Computed values

a-SiCN:H (21 at.% H, Si<sub>46</sub>N<sub>32</sub>C<sub>26</sub>H<sub>28</sub>), one HCl molecule / transition-state theory on PBE0-D3(BJ) on r²SCAN+rVV10 geometries (remark: not checked against measurements; the glass is a bond-switching model; for the intact gas, which may also react with the glass; may be too low, as a cell with no path isn't counted; uncertain by an order of magnitude or more; a real film may be far more permeable) / log10 of the permeability in mol/(m s Pa) (dilute gas, 200 °C, median from one cell): -23.6 / log10 of the permeability in mol/(m s Pa) (dilute gas, 400 °C, median from one cell): -21.0
densified SiO<sub>2</sub> glass, one Xe atom / transition-state theory on rev-vdW-DF2 on r²SCAN+rVV10 geometries (remark: not checked against measurements; the glass is a bond-switching model; uncertain by an order of magnitude or more; a real film may be far more permeable) / log10 of the permeability coefficient in mol/(m·s·Pa) at infinite dilution and 25 °C, median over 5 simulation cells: -89.3 / log10 of the permeability coefficient in mol/(m·s·Pa) at infinite dilution and 200 °C, median over 5 simulation cells: -61.7 / log10 of the permeability coefficient in mol/(m·s·Pa) at infinite dilution and 400 °C, median over 5 simulation cells: -47.8 / log10 of the permeability coefficient in mol/(m·s·Pa) at infinite dilution and 900 °C, median over 5 simulation cells: -33.7
amorphous Si4O5N2, one N2 molecule / transition-state theory on PBE0-D3(BJ) on r²SCAN+rVV10 geometries (remark: not checked against measurements; a learned potential made the glass; uncertain by an order of magnitude or more; a real film may be far more permeable) / log10 of the permeability coefficient in mol/(m·s·Pa) at infinite dilution and 25 °C, median over 5 simulation cells: -46.8 / log10 of the permeability coefficient in mol/(m·s·Pa) at infinite dilution and 200 °C, median over 5 simulation cells: -35.1 / log10 of the permeability coefficient in mol/(m·s·Pa) at infinite dilution and 400 °C, median over 5 simulation cells: -29.1 / log10 of the permeability coefficient in mol/(m·s·Pa) at infinite dilution and 900 °C, median over 5 simulation cells: -22.9
Si<sub>27</sub>C<sub>18</sub>O<sub>45</sub>H<sub>54</sub> model of porous organosilicate glass (SiCOH) with two methyls for every three silicon atoms, one CO2 molecule, at one supercell's bottleneck, with a closest C–H contact of 2.75 Å and its centre 2.64 Å from the nearest atom of the empty host / transition-state theory on r²SCAN+rVV10 (remark: not checked against measurements; the glass is a bond-switching model; may hold only below about 10^5 Pa; one of the path's saddles is unconfirmed, so the barrier may be too low; a lower path may be missing; uncertain by an order of magnitude or more; a real film may be far more permeable) / base-10 logarithm of the gas permeability of that cell in mol/(m·s·Pa) at 25 °C in the dilute limit: -11.2
glassy Al<sub>2</sub>SiO<sub>5</sub>, one Ar atom, bottleneck of one cell, ring = 5 Al + 5 O, d(bottleneck center–nearest atom) = 1.04 Å in the unperturbed host, guest–host d<sub>min</sub> = 2.46 Å for Ar···O / transition-state theory on r²SCAN+rVV10 (remark: not checked against measurements; a learned potential made the glass; bonds of the glass change; uncertain by an order of magnitude or more; a real film may be far more permeable) / base-10 logarithm of the gas permeability of that cell in mol/(m·s·Pa) at 25 °C in the dilute limit: -83.6 / base-10 logarithm of the gas permeability of that cell in mol/(m·s·Pa) at 200 °C in the dilute limit: -58.0 / base-10 logarithm of the gas permeability of that cell in mol/(m·s·Pa) at 400 °C in the dilute limit: -45.0 / base-10 logarithm of the gas permeability of that cell in mol/(m·s·Pa) at 900 °C in the dilute limit: -31.9
P-doped amorphous SiO2 (PSG) with eight Si atoms for every P atom (simulation cell Si<sub>32</sub>P<sub>4</sub>O<sub>74</sub>), one CO2 molecule / transition-state theory on r²SCAN on r²SCAN+rVV10 geometries (remark: not checked against measurements; the glass is a bond-switching model; may hold only below about 10^4 Pa; uncertain by an order of magnitude or more; a real film may be far more permeable; in some cells what the saddle joins is unconfirmed, or the barrier is only a lower bound for its path) / log10 of the permeability coefficient in mol/(m·s·Pa) at infinite dilution and 25 °C, median over 5 simulation cells: -34.0
a-SiOₓ (x = 1.75, Si<sub>40</sub>O<sub>70</sub> model), one Ar atom / transition-state theory on r²SCAN on r²SCAN+rVV10 geometries (remark: not checked against measurements; the glass is a bond-switching model; may hold only below about 10^5 Pa; uncertain by an order of magnitude or more; a real film may be far more permeable) / log10 of the permeability coefficient in mol/(m·s·Pa) at infinite dilution and 25 °C, median over 5 simulation cells: -37.9
a-SiOC (9 at.% C, H-free, Si<sub>42</sub>C<sub>10</sub>O<sub>64</sub> supercell), one triplet O2 molecule / transition-state theory on rev-vdW-DF2 on r²SCAN+rVV10 geometries (remark: not checked against measurements; the glass is a bond-switching model; the search can miss sites where the gas takes an electron or reacts; uncertain by an order of magnitude or more; a real film may be far more permeable; in some cells the barrier is only a lower bound for its path) / log10 of the permeability coefficient in mol/(m·s·Pa) at infinite dilution and 25 °C, median over 5 simulation cells: -24.2 / log10 of the permeability coefficient in mol/(m·s·Pa) at infinite dilution and 200 °C, median over 5 simulation cells: -20.8 / log10 of the permeability coefficient in mol/(m·s·Pa) at infinite dilution and 400 °C, median over 5 simulation cells: -19.0 / log10 of the permeability coefficient in mol/(m·s·Pa) at infinite dilution and 900 °C, median over 5 simulation cells: -17.1
amorphous SiOCN (hydrogen content 11 at.%, cell composition Si<sub>40</sub>O<sub>40</sub>N<sub>18</sub>C<sub>10</sub>H<sub>14</sub>), one HCl molecule, at the bottleneck of one simulation cell, in a ring of 10 Si, 3 C, 2 N and 5 O atoms, centered 2.26 Å from the nearest atom of the unperturbed glass, shortest contact H–O 1.34 Å / transition-state theory on r²SCAN+rVV10 (remark: not checked against measurements; the glass is a bond-switching model; may hold only below about 10^3 Pa; for the intact gas, which may also react with the glass; uncertain by an order of magnitude or more; a real film may be far more permeable) / base-10 logarithm of the gas permeability of that cell in mol/(m·s·Pa) at 25 °C in the dilute limit: -35.1
low-k organosilicate glass (SiCOH) with a 1:3 CH3:Si ratio (Si<sub>30</sub>C<sub>10</sub>O<sub>55</sub>H<sub>30</sub> supercell), one triplet O2 molecule, at one supercell's bottleneck, with a closest O–H contact of 2.46 Å and its centre 1.83 Å from the nearest atom of the empty host / transition-state theory on r²SCAN+rVV10 (remark: not checked against measurements; the glass is a bond-switching model; the search can miss sites where the gas takes an electron or reacts; uncertain by an order of magnitude or more; a real film may be far more permeable) / base-10 logarithm of the gas permeability of that cell in mol/(m·s·Pa) at 25 °C in the dilute limit: -14.0 / base-10 logarithm of the gas permeability of that cell in mol/(m·s·Pa) at 200 °C in the dilute limit: -13.9 / base-10 logarithm of the gas permeability of that cell in mol/(m·s·Pa) at 400 °C in the dilute limit: -13.8
glassy InGaZnO<sub>4</sub>, one H2 molecule, at the bottleneck of one simulation cell, in a ring of 2 Ga, 1 In, 2 Zn and 5 O atoms, centered 1.55 Å from the nearest atom of the unperturbed glass, shortest contact H–O 1.86 Å / transition-state theory on r²SCAN+rVV10 (remark: not checked against measurements; a learned potential made the glass; bonds of the glass change; for the intact gas, which may also react with the glass; uncertain by an order of magnitude or more; a real film may be far more permeable) / base-10 logarithm of the gas permeability of that cell in mol/(m·s·Pa) at 25 °C in the dilute limit: -45.0 / base-10 logarithm of the gas permeability of that cell in mol/(m·s·Pa) at 200 °C in the dilute limit: -33.4 / base-10 logarithm of the gas permeability of that cell in mol/(m·s·Pa) at 400 °C in the dilute limit: -27.6
glassy Nb<sub>2</sub>O<sub>5</sub>, one He atom, bottleneck of one cell, ring = 6 Nb + 6 O, d(bottleneck center–nearest atom) = 1.99 Å in the unperturbed host, guest–host d<sub>min</sub> = 2.20 Å for He···O / transition-state theory on r²SCAN+rVV10 (remark: not checked against measurements; a learned potential made the glass; uncertain by an order of magnitude or more; a real film may be far more permeable) / base-10 logarithm of the gas permeability of that cell in mol/(m·s·Pa) at 25 °C in the dilute limit: -23.6 / base-10 logarithm of the gas permeability of that cell in mol/(m·s·Pa) at 200 °C in the dilute limit: -19.8 / base-10 logarithm of the gas permeability of that cell in mol/(m·s·Pa) at 400 °C in the dilute limit: -17.9
a-SiOₓ (x = 1.5, Si<sub>44</sub>O<sub>66</sub> model), one H2 molecule, bottleneck of one cell, ring = 8 Si + 7 O, d(bottleneck center–nearest atom) = 1.86 Å in the unperturbed host, guest–host d<sub>min</sub> = 2.23 Å for H···O / transition-state theory on r²SCAN+rVV10 (remark: not checked against measurements; the glass is a bond-switching model; uncertain by an order of magnitude or more; a real film may be far more permeable) / base-10 logarithm of the gas permeability of that cell in mol/(m·s·Pa) at 25 °C in the dilute limit: -25.7 / base-10 logarithm of the gas permeability of that cell in mol/(m·s·Pa) at 200 °C in the dilute limit: -20.9 / base-10 logarithm of the gas permeability of that cell in mol/(m·s·Pa) at 400 °C in the dilute limit: -18.5 / base-10 logarithm of the gas permeability of that cell in mol/(m·s·Pa) at 900 °C in the dilute limit: -15.9
hydrogenated a-Si containing 10 atomic percent hydrogen (represented by H<sub>12</sub>Si<sub>108</sub>), one CO2 molecule / transition-state theory on PBE0-D3(BJ) on r²SCAN+rVV10 geometries (remark: not checked against measurements; a learned potential made the glass; for the intact gas, which may also react with the glass; may be too low, as a cell with no path isn't counted; uncertain by an order of magnitude or more; a real film may be far more permeable) / log10 of the permeability in mol/(m s Pa) (dilute gas, 25 °C, median from one cell): -39.5 / log10 of the permeability in mol/(m s Pa) (dilute gas, 200 °C, median from one cell): -30.8 / log10 of the permeability in mol/(m s Pa) (dilute gas, 400 °C, median from one cell): -26.3
hydrogenated a-C containing 36 atom % H (C<sub>96</sub>H<sub>54</sub> supercell), one He atom / transition-state theory on PBE0-D3(BJ) on r²SCAN+rVV10 geometries (remark: not checked against measurements; the glass is a bond-switching model; uncertain by an order of magnitude or more; a real film may be far more permeable) / log10 of the permeability coefficient in mol/(m·s·Pa) at infinite dilution and 25 °C, median over 5 simulation cells: -20.8 / log10 of the permeability coefficient in mol/(m·s·Pa) at infinite dilution and 200 °C, median over 5 simulation cells: -18.0 / log10 of the permeability coefficient in mol/(m·s·Pa) at infinite dilution and 400 °C, median over 5 simulation cells: -16.6
Si<sub>36</sub>O<sub>75</sub>H<sub>6</sub> model of amorphous SiO<sub>2</sub> with a 1:6 OH-to-Si ratio, one HCl molecule, bottleneck of one cell, ring = 7 Si + 7 O, d(bottleneck center–nearest atom) = 2 Å in the unperturbed host, guest–host d<sub>min</sub> = 1.82 Å for H···O / transition-state theory on r²SCAN+rVV10 (remark: not checked against measurements; the glass is a bond-switching model; may hold only below about 10^5 Pa; a lower path may be missing; uncertain by an order of magnitude or more; a real film may be far more permeable) / base-10 logarithm of the gas permeability of that cell in mol/(m·s·Pa) at 25 °C in the dilute limit: -41.0
amorphous SiC:H dielectric whose H atomic fraction is 42% (represented by Si<sub>40</sub>C<sub>44</sub>H<sub>60</sub>), one HF molecule, at one supercell's bottleneck, with a closest H–H contact of 1.68 Å and its centre 1.13 Å from the nearest atom of the empty host / transition-state theory on r²SCAN+rVV10 (remark: not checked against measurements; the glass is a bond-switching model; may hold only below about 10^4 Pa; uncertain by an order of magnitude or more; a real film may be far more permeable) / base-10 logarithm of the gas permeability of that cell in mol/(m·s·Pa) at 25 °C in the dilute limit: -27.0
B/P co-doped amorphous silica (3 B and 2 P per 14 Si, Si<sub>28</sub>B<sub>6</sub>P<sub>4</sub>O<sub>75</sub> supercell), one He atom, at the bottleneck of one simulation cell, in a ring of 5 Si, 1 B, 1 P and 7 O atoms, centered 2.16 Å from the nearest atom of the unperturbed glass, shortest contact He–O 2.31 Å / transition-state theory on r²SCAN+rVV10 (remark: not checked against measurements; the glass is a bond-switching model; uncertain by an order of magnitude or more; a real film may be far more permeable) / base-10 logarithm of the gas permeability of that cell in mol/(m·s·Pa) at 25 °C in the dilute limit: -16.1 / base-10 logarithm of the gas permeability of that cell in mol/(m·s·Pa) at 200 °C in the dilute limit: -14.9 / base-10 logarithm of the gas permeability of that cell in mol/(m·s·Pa) at 400 °C in the dilute limit: -14.2 / base-10 logarithm of the gas permeability of that cell in mol/(m·s·Pa) at 900 °C in the dilute limit: -13.5
amorphous HfSiO4, one H2 molecule, at one cell's bottleneck, in a ring of 2 Hf, 4 Si and 6 O atoms, centred 1.89 Å from the nearest atom of the undisturbed glass, closest contact H to O 2.26 Å / transition-state theory on r²SCAN+rVV10 (remark: not checked against measurements; a learned potential made the glass; uncertain by an order of magnitude or more; a real film may be far more permeable) / base-10 logarithm of the gas permeability of that cell in mol/(m·s·Pa) at 25 °C in the dilute limit: -27.1 / base-10 logarithm of the gas permeability of that cell in mol/(m·s·Pa) at 200 °C in the dilute limit: -22.0 / base-10 logarithm of the gas permeability of that cell in mol/(m·s·Pa) at 400 °C in the dilute limit: -19.4 / base-10 logarithm of the gas permeability of that cell in mol/(m·s·Pa) at 900 °C in the dilute limit: -16.7
Si<sub>44</sub>N<sub>62</sub>H<sub>26</sub> supercell representing amorphous SiN:H with 20 at% H, one He atom, at the diffusion-path bottleneck for a single cell, surrounding ring of 10 Si and 10 N, nearest atom of the undisturbed glass 1.69 Å from the centre, closest gas–glass pair He–H at 1.94 Å / transition-state theory on r²SCAN+rVV10 (remark: not checked against measurements; the glass is a bond-switching model; uncertain by an order of magnitude or more; a real film may be far more permeable) / base-10 logarithm of the gas permeability of that cell in mol/(m·s·Pa) at 25 °C in the dilute limit: -19.1 / base-10 logarithm of the gas permeability of that cell in mol/(m·s·Pa) at 200 °C in the dilute limit: -16.9 / base-10 logarithm of the gas permeability of that cell in mol/(m·s·Pa) at 400 °C in the dilute limit: -15.7
amorphous SiBCN (hydrogen content 8 at.%, cell composition Si<sub>28</sub>B<sub>24</sub>N<sub>54</sub>C<sub>8</sub>H<sub>10</sub>), one He atom / transition-state theory on r²SCAN on r²SCAN+rVV10 geometries (remark: not checked against measurements; the glass is a bond-switching model; uncertain by an order of magnitude or more; a real film may be far more permeable) / log10 of the permeability coefficient in mol/(m·s·Pa) at infinite dilution and 25 °C, median over 5 simulation cells: -18.8 / log10 of the permeability coefficient in mol/(m·s·Pa) at infinite dilution and 200 °C, median over 5 simulation cells: -16.7 / log10 of the permeability coefficient in mol/(m·s·Pa) at infinite dilution and 400 °C, median over 5 simulation cells: -15.6
a-SiCN:H (39 at.% H, Si<sub>36</sub>N<sub>22</sub>C<sub>28</sub>H<sub>54</sub>), one HF molecule / transition-state theory on PBE0-D3(BJ) on r²SCAN+rVV10 geometries (remark: not checked against measurements; the glass is a bond-switching model; for the intact gas, which may also react with the glass; uncertain by an order of magnitude or more; a real film may be far more permeable; in some cells a lower path may be missing, or the barrier is only a lower bound for its path, or the top is approximate, as no saddle converged, or what the saddle joins is unconfirmed) / log10 of the permeability coefficient in mol/(m·s·Pa) at infinite dilution and 200 °C, median over 5 simulation cells: -13.1 / log10 of the permeability coefficient in mol/(m·s·Pa) at infinite dilution and 400 °C, median over 5 simulation cells: -13.3
organosilicate glass (SiCOH) with one methyl group to each Si (modelled as Si22C22O33H66), one CO2 molecule, at one cell's bottleneck, centred 1.48 Å from the nearest atom of the undisturbed glass, closest contact O to H 2.48 Å / transition-state theory on r²SCAN+rVV10 (remark: not checked against measurements; the glass is a bond-switching model; uncertain by an order of magnitude or more; a real film may be far more permeable) / base-10 logarithm of the gas permeability of that cell in mol/(m·s·Pa) at 25 °C in the dilute limit: -16.5 / base-10 logarithm of the gas permeability of that cell in mol/(m·s·Pa) at 200 °C in the dilute limit: -16.0 / base-10 logarithm of the gas permeability of that cell in mol/(m·s·Pa) at 400 °C in the dilute limit: -15.7
Si<sub>32</sub>C<sub>16</sub>O<sub>48</sub>H<sub>32</sub> supercell representing OSG (SiCOH) with one CH<sub>2</sub> bridge per three oxygen bridges, one Ar atom / transition-state theory on r²SCAN+rVV10 (remark: not checked against measurements; the glass is a bond-switching model; uncertain by an order of magnitude or more; a real film may be far more permeable) / log10 of the permeability coefficient in mol/(m·s·Pa) at infinite dilution and 200 °C, median over 5 simulation cells: -20.5 / log10 of the permeability coefficient in mol/(m·s·Pa) at infinite dilution and 400 °C, median over 5 simulation cells: -18.4
amorphous ZrO2, one He atom, at one cell's bottleneck, in a ring of 4 Zr and 4 O atoms, centred 1.55 Å from the nearest atom of the undisturbed glass, closest contact He to O 2.03 Å / transition-state theory on r²SCAN+rVV10 (remark: not checked against measurements; a learned potential made the glass; bonds of the glass change; uncertain by an order of magnitude or more; a real film may be far more permeable) / base-10 logarithm of the gas permeability of that cell in mol/(m·s·Pa) at 25 °C in the dilute limit: -44.0 / base-10 logarithm of the gas permeability of that cell in mol/(m·s·Pa) at 200 °C in the dilute limit: -32.7 / base-10 logarithm of the gas permeability of that cell in mol/(m·s·Pa) at 400 °C in the dilute limit: -26.9
amorphous Ta2O5, one H2 molecule / transition-state theory on PBE0-D3(BJ) on r²SCAN+rVV10 geometries (remark: not checked against measurements; a learned potential made the glass; uncertain by an order of magnitude or more; a real film may be far more permeable; in some cells a lower path may be missing, or the top is approximate, as no saddle converged) / log10 of the permeability coefficient in mol/(m·s·Pa) at infinite dilution and 25 °C, median over 5 simulation cells: -31.2 / log10 of the permeability coefficient in mol/(m·s·Pa) at infinite dilution and 200 °C, median over 5 simulation cells: -24.7 / log10 of the permeability coefficient in mol/(m·s·Pa) at infinite dilution and 400 °C, median over 5 simulation cells: -21.5